{"compound": "Al10Rh2Sr", "space_group": "#63", "method": "r2SCAN", "spin polarisation of the current, negative for the minority spin [%]": 0.00, "lowest plasma frequency of any direction [eV]": 2.61, "highest plasma frequency of any direction [eV]": 2.85, "resistivity times mean free path [10⁻¹⁶ Ω m²]": 38.4, "resistivity times mean free path, along the best axis [10⁻¹⁶ Ω m²]": 37.3, "resistivity times mean free path, along the worst axis [10⁻¹⁶ Ω m²]": 39.9}
{"compound": "NbBe2", "space_group": "P63/mmc", "method": "r2SCAN+rVV10", "spin polarisation of the current, negative for the minority spin [%]": 0.00, "root-mean-square Fermi velocity [10⁵ m/s]": 3.43, "lowest plasma frequency of any direction [eV]": 3.14, "resistivity times mean free path [10⁻¹⁶ Ω m²]": 16.6, "resistivity times mean free path, along the best axis [10⁻¹⁶ Ω m²]": 14.3, "resistivity times mean free path, along the worst axis [10⁻¹⁶ Ω m²]": 18.0}
{"compound": "Y2Se", "space_group": "#166", "method": "r2SCAN", "spin polarisation of the current, negative for the minority spin [%]": 0.00, "lowest plasma frequency of any direction [eV]": 2.04, "highest plasma frequency of any direction [eV]": 2.37, "resistivity times mean free path [10⁻¹⁶ Ω m²]": 34.9, "resistivity times mean free path, along the best axis [10⁻¹⁶ Ω m²]": 34.1, "resistivity times mean free path, along the worst axis [10⁻¹⁶ Ω m²]": 35.3}
{"compound": "Ga2Zn2Pr", "space_group": "#139", "method": "r2SCAN", "spin polarisation of the current, negative for the minority spin [%]": 0.00, "lowest plasma frequency of any direction [eV]": 5.09, "highest plasma frequency of any direction [eV]": 5.39, "resistivity times mean free path [10⁻¹⁶ Ω m²]": 16.6, "resistivity times mean free path, along the best axis [10⁻¹⁶ Ω m²]": 16.2, "resistivity times mean free path, along the worst axis [10⁻¹⁶ Ω m²]": 16.9}
{"compound": "Au2V3", "space_group": "#139", "method": "r2SCAN", "spin polarisation of the current, negative for the minority spin [%]": 0.00, "lowest plasma frequency of any direction [eV]": 2.75, "highest plasma frequency of any direction [eV]": 4.07, "resistivity times mean free path [10⁻¹⁶ Ω m²]": 13.2, "resistivity times mean free path, along the best axis [10⁻¹⁶ Ω m²]": 10.7, "resistivity times mean free path, along the worst axis [10⁻¹⁶ Ω m²]": 24.2}
{"compound": "YZr4N5", "space_group": "I4/m", "method": "r2SCAN", "spin polarisation of the current, negative for the minority spin [%]": 0.00, "lowest plasma frequency of any direction [eV]": 6.67, "highest plasma frequency of any direction [eV]": 7.45, "resistivity times mean free path [10⁻¹⁶ Ω m²]": 9.4, "resistivity times mean free path, along the best axis [10⁻¹⁶ Ω m²]": 8.2, "resistivity times mean free path, along the worst axis [10⁻¹⁶ Ω m²]": 10.1}
{"compound": "CuZrGe", "space_group": "#62", "method": "r2SCAN", "spin polarisation of the current, negative for the minority spin [%]": 0.00, "lowest plasma frequency of any direction [eV]": 2.70, "highest plasma frequency of any direction [eV]": 3.77, "resistivity times mean free path [10⁻¹⁶ Ω m²]": 20.1, "resistivity times mean free path, along the best axis [10⁻¹⁶ Ω m²]": 14.2, "resistivity times mean free path, along the worst axis [10⁻¹⁶ Ω m²]": 25.6}
{"compound": "Sc2SiAs", "space_group": "#63", "method": "r2SCAN", "spin polarisation of the current, negative for the minority spin [%]": 0.00, "lowest plasma frequency of any direction [eV]": 2.31, "highest plasma frequency of any direction [eV]": 3.63, "resistivity times mean free path [10⁻¹⁶ Ω m²]": 28.3, "resistivity times mean free path, along the best axis [10⁻¹⁶ Ω m²]": 16.7, "resistivity times mean free path, along the worst axis [10⁻¹⁶ Ω m²]": 44.2}